Simulation summary

[PBEsol on HSE06 geometries] wurtzite AlN (P63mc), Zr on Al's site next to interstitial H, charge -1, spin 1/2, about Cs symmetry, nucleus: Zr with 1 H at 1.85 Å and 5 N at 2.09 to 2.81 Å, part of the defect and with the most spin (remark: not checked against measurements): quadrupole coupling eQVzz/h of ⁹¹Zr = 61.6 MHz
[HSE06 on r2SCAN geometries] amorphous Ga2O3, Ga atom (bonded to 5 O; 2.91 Å from the defect) at interstitial H (charge +1; as a hydroxyl; nearest metals Ga at 2.5 Å, Ga at 2.5 Å, Ga at 2.7 Å, Ga at 2.9 Å and Ga at 3.1 Å) (remark: such values missed their lab check; a learned potential made the glass): quadrupole coupling C_Q of ⁷¹Ga = -21.4 MHz
[a mean-field microkinetic model on rev-vdW-DF2 (worse than guessing on published processes)] thermal ALD Ni on Ni(111), pulse sequence Ni(CH2CHCH2)2 → NH3 → H2, doses: 10 Pa for 2 s then 100 Pa for 10 s then 100 Pa for 10 s, with 5 s purges (remark: this model missed its lab check; the model has no sink for the precursor's carbon, so any that stays limits growth; no sign that the precursor is stable; the precursor may go on decomposing, so the real window may end far lower; the film may be impure; by-products leave only because the model's crowding weakens their binding): highest temperature of the ALD window (scanned from 50 to 400 °C) = 250 °C
[r2SCAN on HSE06 geometries] diamond-cubic Ge, Fe in an interstitial position (Fe_i), at the measured lattice, charge +1, spin 3/2, about C3v symmetry, nucleus: Ge with 4 Ge at 2.44 to 2.49 Å and 1 Fe at 2.92 Å, 2.92 Å from the atom with the most spin, mean of 3 alike (remark: the isotropic part lacks core polarization): isotropic ⁷³Ge hyperfine coupling a = -3.18 MHz, axial ⁷³Ge hyperfine coupling b (A∥ = a + 2b) = 0.24 MHz
[PBEsol on HSE06 geometries] polar orthorhombic HfO2 (Pca21), Ti on the Hf site complexed with H in an interstitial position (Ti_Hf–H_i), charge +2, spin 1/2, about C1 symmetry, nucleus: O with 3 Hf at 2.06 to 2.17 Å, 2.77 Å from the atom with the most spin (remark: the electron may be partly the host's own): isotropic ¹⁷O hyperfine coupling a = -3.25 MHz, axial ¹⁷O hyperfine coupling b (A∥ = a + 2b) = -7.02 MHz, quadrupole coupling eQVzz/h of ¹⁷O = 0.80 MHz, net spin on the atom (in its Voronoi cell) = 0.044 electrons
[r2SCAN on HSE06 geometries] beta-SiC, Pt on the Si site (Pt_Si), 3C polytype, charge -1, spin 3/2, about Td symmetry, nucleus: C with 4 Si at 1.89 Å, 5.66 Å from the atom with the most spin, mean of 12 alike (remark: in a test radical the isotropic part was over 25% off the all-electron value): isotropic ¹³C hyperfine coupling a = 0.67 MHz, axial ¹³C hyperfine coupling b (A∥ = a + 2b) = 0.11 MHz
[r2SCAN+rVV10] a single Al adatom at a B step (with a triangular microfacet) of Mg(0001) (remark: this method missed its lab check on barriers; the adatom is metastable, as it's lower once it enters or rearranges the surface): hopping barrier on the upper terrace = 0.015 eV, hopping barrier along the step's foot = 0.257 eV, barrier for descending the step by a hop, from its upper edge = 0.386 eV, Ehrlich-Schwoebel barrier by a hop (descent saddle less terrace saddle) = 0.371 eV, barrier for descending the step by exchange, from its upper edge = 0.003 eV, Ehrlich-Schwoebel barrier by exchange (descent saddle less terrace saddle) = -0.013 eV
[DFT-LDA] Hf0.75Zr0.25O2:Mg (Pca2₁, 6.25% cation-site substitution, 3.12% of O sites vacant for charge balance), fully relaxed, one Hf23Zr7Mg2O62 special quasirandom structure (SQS), single-domain, x_1 along the long axis and x_3 along P, with P referenced to fluorite (remark: not checked against measurements): elastic constant C11 = 376 GPa, elastic constant C22 = 391 GPa, elastic constant C33 = 398 GPa, elastic constant C23 = 138 GPa, elastic constant C13 = 125 GPa, elastic constant C12 = 157 GPa
[DD-PBE0 on HSE06 geometries] baddeleyite (ZrO2), Sc on the Zr site complexed with Ta on the Zr site (Sc_Zr–Ta_Zr), charge -1, spin 1/2, about C1 symmetry, nucleus: O with 1 Ta at 2.02 Å and 2 Zr at 2.09 to 2.15 Å, 2.02 Å from the atom with the most spin: isotropic ¹⁷O hyperfine coupling a = 4.01 MHz, axial ¹⁷O hyperfine coupling b (A∥ = a + 2b) = -2.60 MHz, quadrupole coupling eQVzz/h of ¹⁷O = -1.50 MHz, net spin on the atom (in its Voronoi cell) = 0.030 electrons
[r2SCAN meta-GGA] interstitial H near the interface of pseudomorphic Si on Si0.75Ge0.25(001), 6.8 Å into the Si from interface 1, bonded to 2 Si at charge +1, bonded to 1 Si at charge -1, Fermi level at the VBM of Si0.75Ge0.25, against H2 molecules (remark: one site in one model; its depth differs with its charge; not checked against measurements): formation energy (charge +1) = 1.23 eV
[r2SCAN ΔSCF on HSE06 geometries] amorphous Al2O3 on amorphous InGaZnO4, O atom (bonded to 1 Ga at 1.81 Å, 1 Zn at 1.91 Å and 1 In at 2.21 Å; 5.6 Å from the defect's centre; 1.7 Å into the amorphous InGaZnO4 from the interface) at an O vacancy with added 2 H (charge +4; 1.9 Å into the amorphous InGaZnO4 from the interface) in a stack (remark: atoms' shifts narrowly missed their lab check; one small model of the interface; includes a wider rearrangement of the stack; atoms move off their sites; the passivant doesn't stay bonded at the defect): core-level O 1s binding-energy shift (relative to the same atom without the defect) = 1.01 eV
[r2SCAN+rVV10] a bilayer of SnSSe (S-Sn-Se from the bottom) on ZrS2 midway between AbC AcB and AbC BaC stacking, sites lettered from the bottom, anions in capitals, strained to a common lattice (remark: not checked against measurements): energy relative to AbC AcB stacking = 18.92 meV per unit cell, interlayer spacing between the facing atomic planes = 3.156 Å, electrostatic potential step (vacuum above minus below) = 317.5 mV